Calculated properties

Q: What does r2SCAN+rVV10 give for the reaction Ga* + F* + CH4(g) → Ga(CH3)* + HF(g) at a top Ga atom (originally bonded to 6 F) on six-coordinated surface site of GaF₃(01-12) (simulation cell with a 2.01 nm² cross-section parallel to the surface) (remark: not checked against measurements; a state may be metastable)?
A: The reaction energy of the ligand uptake step is 0.88 eV.

Q: What does rev-vdW-DF2 give for As substituting for one Al atom in the top layer of Al/Sc-terminated Al₃Sc(111) (remark: this method missed its lab check on pure metals; run without spin, though it may be magnetic)?
A: The substitution energy of As for Al (As referenced to gas-phase AsH₃ minus 3/2 H₂, Al to solid Al) is -1.77 eV and the E_seg (vs. equivalent site 4.9 Å deep, negative when this site is preferred) is -0.88 eV.

Task: estimate the RPBE//rev-vdW-DF2 result for the reaction Ti(CH2)(CH3)Cp2* → Ti(CH3)Cp2* + CH2* on Si-terminated C54-TiSi2(111).
Answer: barrier height from the adsorbed reactant to the transition state 0.81 eV

Q: What does ωB97M-V//ωB97X-D3(BJ) give for the gas-phase reaction TaF₅ + HI → TaF₄I + HF (remark: this method missed its lab check on transition metals' reaction enthalpies)?
A: The ΔH_rxn at 298 K is 53.8 kJ mol⁻¹, the Gibbs free energy of reaction at 100 °C and 1 bar is 52.3 kJ mol⁻¹, the Gibbs free energy of reaction at 200 °C and 1 bar is 52.1 kJ mol⁻¹, the Gibbs free energy of reaction at 300 °C and 1 bar is 51.9 kJ mol⁻¹ and the Gibbs free energy of reaction at 400 °C and 1 bar is 51.7 kJ mol⁻¹.

Q: What does PBE0-D3(BJ) on r2SCAN+rVV10 geometries give for the reaction P=O + H2O → P(OH)-OH of one molecule with one P=O bond in borophosphosilicate glass with three B and two P to 14 Si (modelled as Si28B6P4O75) (at one 1.45 Å bond picked as typical, with the attacked P bonded to O at 1.45, O at 1.56, O at 1.57 and O at 1.61 Å, and the double bond's O to 1 P) (remark: barely checked against measurements; the glass is a bond-switching model; probably about 0.2 eV too low, to judge by coupled cluster on molecules)?
A: The transition state energy ETS (referenced to the free gas and pristine glass) is 0.97 eV and the activation energy Ea from the lowest-energy pre-reaction state at the bond is 1.56 eV.

Task: estimate the r2SCAN on HSE06 geometries result for Si_Al in wurtzite aluminum nitride (#186) (charge 0, spin 1/2, about Cs symmetry, nucleus: Al with 4 N at 1.88 to 1.90 Å, 3.15 Å from the atom with the most spin) (remark: this charge is never the stable one; the isotropic part lacks core polarization).
Answer: isotropic hyperfine parameter a for ²⁷Al 71.1 MHz and b(²⁷Al) = (A∥ − A_iso)/2 2.48 MHz

Task: estimate the scalar-relativistic ωB97M-V result for an isolated system of one neutral sodium atom and one neutral lutetium atom (spin-polarized (unrestricted), lowest state found) (remark: unlike r2SCAN's).
Answer: net number of unpaired spins at a separation of 2.8 Å 0.00 and net number of unpaired spins at a separation of 3 Å 0.00

Task: estimate the r²SCAN result for a Zn atom (with a share of the trapped electrons; neighbours O at 1.95, 2.00 and 2.06 Å; nearest metal In at 2.68 Å; 2.48 Å from the defect) at interstitial H (charge -1; as a hydroxyl; nearest metals Ga at 2.4 Å, Zn at 2.5 Å, Zn at 2.6 Å, Ga at 2.8 Å and Ga at 3.0 Å) in amorphous In-Ga-Zn oxide (In:Ga:Zn = 1:1:4) (remark: such values missed their lab check; a learned potential made the glass; it may ionize in a larger cell; metals trap two of the electrons, and in HSE06 such forms are almost never as stable as charge +1).
Answer: zinc-67 quadrupolar coupling C_Q 19.4 MHz and EFG asymmetry parameter η 0.45

Q: What does RPBE give for bcc Mo asymmetric Σ75 (3 -4 0)/(2 -11 10) GB, 52.2° misorientation, with interstitial S (site at rank 13 of 93 in descending stability according to a machine-learned interatomic potential, solute atoms per area 0.67 nm⁻²) (remark: not checked against measurements)?
A: The segregation energy, E_seg = E(segregated) − E(most stable site in bulk Mo) is -1.78 eV.

Q: What does harmonic transition-state theory on optB88-vdW//rev-vdW-DF2 give for the reaction Al(CH3CH(CH2)CH3)2(CH3CH(CH3)O)* → Al(CH3CH(CH2)CH3)(CH3CH(CH3)O)* + CH3CH(CH2)CH3* on Al-terminated Al3Ti(110) (remark: the same calculation in rev-vdW-DF2 missed its lab check on barriers; no saddle, as the path falls straight to the products)?
A: The log10 of the forward rate constant in s⁻¹ at 200 °C is 11.5, the log10 of the forward rate constant in s⁻¹ at 300 °C is 11.6, the log10 of the forward rate constant in s⁻¹ at 400 °C is 11.6, the log10 of the reverse reaction rate per site in s⁻¹ at unit coverages and 300 °C is 9.7 and the log10 of the reactive sticking probability at 300 °C is 0.0.

Q: What does PBEsol ΔSCF on r2SCAN+rVV10 geometries give for a Sb atom (bonded to 3 I) of gaseous antimony triiodide (SbI3) (isolated gas-phase molecule) (remark: its lab check passed, but lacked some of these elements)?
A: The Sb 3d5/2 chemical shift referenced to the antimony atom bonded to 3 H in the free SbH₃ molecule is 0.99 eV.

Q: What does DD-PBE0 on HSE06 geometries give for a N_As-Vac_Ga pair in zinc-blende gallium arsenide (#216) (charge -2, spin 1/2, about C1 symmetry, nucleus: As with 4 Ga at 2.45 to 2.50 Å, 7.71 Å from the atom with the most spin)?
A: The arsenic-75 quadrupolar coupling constant CQ is 12.5 MHz and the Voronoi spin population of the atom is 0.036 electrons.

Task: estimate the HSE06 result for selenium atom replacing hafnium in a free-standing 1T-HfSe₂ monolayer (remark: one charge is never the lowest in HSE06 (negative U); such values missed their lab check).
Answer: (0/-1) thermodynamic transition level above the valence band edge 1.50 eV, (0/-1) thermodynamic transition level below the conduction band edge -0.14 eV, (0/-1) transition level referenced to vacuum -4.63 eV, (-1/-2) thermodynamic transition level above the valence band edge 1.34 eV, (-1/-2) thermodynamic transition level below the conduction band edge 0.02 eV and (-1/-2) transition level referenced to vacuum -4.79 eV

Task: estimate the rev-vdW-DF2 result for Al(CH3CH(CH2)CH3)(Me-amd) adsorbed on Al-terminated θ-CuAl2(001) (Me-amd: N,N'-dimethylacetamidinate).
Answer: shortest Al–Cu bond length between adsorbate and surface 2.59 Å, shortest Al_ads–Al_surf distance 2.81 Å, shortest N–Al bond length between adsorbate and surface 1.92 Å, shortest C–Al bond length between adsorbate and surface 2.14 Å, length of the Al–C bond in the adsorbed state 1.99 Å and length of the longest C-C bond within the adsorbed species 1.54 Å

Q: What does LAK on r2SCAN geometries give for SiGe (F-43m) with P replacing 3.7% of the Si atoms (8.7×10²⁰ cm⁻³) (non-SOC calculation, ordered alloy host at its undoped r2SCAN lattice constants, periodic neutral impurity array) (remark: not checked against measurements)?
A: The undoped-host L-valley offset EL − Ec is 0.451 eV and the Δ(EL − Ec) of the L conduction valley on doping is -0.068 eV.

Q: What does RPBE//rev-vdW-DF2 give for cyclo[CCHCH(O)CHCHCH]* → cyclo[CCCH(O)CHCHCH]* + H* on Ir(211) (remark: not checked against measurements)?
A: The reaction energy for separately adsorbed reactants and products is -0.09 eV.